Relaxed structures from a DFT study of the aqueous cleavage of the Si-Si bond of SiF3-SiF3 (a cluster model of silicon) by OH⁻; 3 further explicit waters

They can include metastable forms and fragments. Learned potentials proposed many of the starting structures.

The reactants' complex (6 F, 7 H, 4 O and 2 Si atoms, charge -1, singlet), relaxed in B3LYP-D4 in a continuum of water:
19
pbc="F F F"
F -1.146 -2.303 -0.956
Si -0.698 -1.107 0.002
F -1.345 0.203 -0.62
F 0.886 -1.038 -0.108
Si -1.41 -1.55 2.155
F -2.467 -0.522 2.757
F -2.206 -2.942 2.138
F -0.242 -1.798 3.209
O 0.426 -0.659 -3.391
O -0.101 0.708 1.92
O 1.526 1.4 -2.308
O 0.989 2.684 -0.11
H 0.945 -1.42 -3.095
H -0.653 1.401 2.318
H 0.701 0.674 2.467
H 0.888 0.158 -2.971
H 2.048 1.918 -2.936
H 0.651 2.007 0.499
H 1.206 2.184 -0.973

The products' complex (6 F, 7 H, 4 O and 2 Si atoms, charge -1, singlet), relaxed in B3LYP-D4 in a continuum of water:
19
pbc="F F F"
F -0.746 0.614 0.503
Si 0.197 0.131 1.838
F -0.909 0.812 2.84
F 1.127 -0.327 3.198
Si -2.37 0.486 -1.504
F -2.175 -1.053 -1.153
F -3.408 0.462 -2.727
F -1.035 1.051 -2.167
O 1.442 1.084 1.248
O -0.01 -1.463 1.378
O 1.928 0.756 -1.467
O 1.153 -1.963 -1.189
H 0.412 -2.095 1.979
H -2.944 1.309 -0.459
H 2.243 1.068 1.791
H 1.137 1.11 -1.901
H 0.702 -1.874 -0.325
H 1.782 0.944 -0.511
H 1.473 -1.052 -1.371

An intermediate (6 F, 7 H, 4 O and 2 Si atoms, charge -1, singlet), relaxed in B3LYP-D4 in a continuum of water:
19
pbc="F F F"
F -2.581 -0.305 -1.028
Si -1.038 -1.015 -1.138
F -1.567 -1.978 -2.358
F 0.446 -1.882 -1.113
Si -1.205 -1.645 1.117
F -1.546 -3.206 1.354
F 0.159 -1.439 1.965
F -2.305 -0.88 2.015
O -0.34 0.428 -1.548
O 2.369 0.641 -1.327
O -0.522 2.233 0.574
O 1.833 1.017 1.356
H 1.577 0.144 1.696
H 2.711 1.475 -1.682
H 0.651 0.446 -1.584
H -1.313 2.029 1.095
H -0.593 1.672 -0.231
H 2.292 0.789 -0.351
H 0.973 1.474 1.191

An intermediate (6 F, 7 H, 4 O and 2 Si atoms, charge -1, singlet), relaxed in B3LYP-D4 in a continuum of water:
19
pbc="F F F"
F -0.624 -0.23 -3.982
Si -0.798 -0.383 -2.403
F -2.234 0.237 -2.118
F -0.875 -1.95 -2.149
Si -1.289 -2.007 1.703
F -1.507 -0.838 0.504
F -0.588 -0.926 2.825
F 0.213 -2.563 1.101
O 0.369 0.364 -1.641
O 1.9 -0.619 0.086
O 1.205 1.111 2.069
O -0.126 2.571 0.112
H -1.08 2.644 0.265
H 1.441 -1.424 0.403
H 1.012 -0.077 -0.938
H 0.686 1.692 1.465
H 1.78 0.026 0.834
H 0.549 0.492 2.442
H -0.035 1.882 -0.578

An intermediate (6 F, 7 H, 4 O and 2 Si atoms, charge -1, singlet), relaxed in B3LYP-D4 in a continuum of water:
19
pbc="F F F"
F -0.457 1.737 1.698
Si 0.324 1.158 0.291
F 1.431 2.431 0.231
F 0.885 0.415 -1.124
Si -1.287 2.327 -1.021
F -2.736 2.596 -0.321
F -1.74 1.611 -2.416
F -0.912 3.827 -1.548
O 1.314 0.097 1.222
O -1.154 -0.245 0.266
O -0.438 -2.559 -0.747
O 1.979 -2.371 0.445
H 1.189 0.193 2.176
H -0.911 -1.149 -0.117
H -1.54 -0.402 1.143
H -0.93 -3.311 -0.385
H 0.473 -2.622 -0.355
H 1.789 -1.436 0.738
H 2.721 -2.299 -0.174

An intermediate (6 F, 7 H, 4 O and 2 Si atoms, charge -1, singlet), relaxed in B3LYP-D4 in a continuum of water:
19
pbc="F F F"
F 0.543 -0.112 -3.206
Si 1.288 0.694 -2.003
F 2.671 0.873 -2.914
F 1.115 2.31 -1.88
Si -1.789 1.403 2.443
F -0.954 1.989 1.061
F -0.511 0.378 2.923
F -2.626 0.192 1.591
O -0.399 0.636 -1.16
O 2.036 -0.144 -0.822
O 0.808 -1.378 1.279
O -1.436 -1.563 -0.288
H 1.363 -2.011 1.76
H -0.537 1.206 -0.366
H 0.421 -0.785 1.956
H 1.537 -0.526 -0.061
H -2.056 -1.132 0.332
H -0.815 -0.265 -0.925
H -0.657 -1.764 0.28
